Simulation summary

1. CuO [P42/mmc], (101) surface, 10.3 Å film: DFT-PBE work function φ 5.4 eV [measured: CuO (C2/c): work function = 5.34 eV (photoemission)]
2. ZrHf2Lu [P-6m2], (11-20) surface plane, 6.4 Å thick: DFT-PBEsol work function φ 3.2 eV
3. ordered Mg0.6Zn0.4O, thin film exposing the (100) face, film thickness ~13 Å, {211}-oriented with respect to the parent cubic axes, Cd in place of the outermost Zn: DFT-r2SCAN work function φ 5.3 eV
4. Cu3Au-type Ni3Pt, (111) surface plane, 4.2 Å thick: DFT (LDA) work function φ 5.3 eV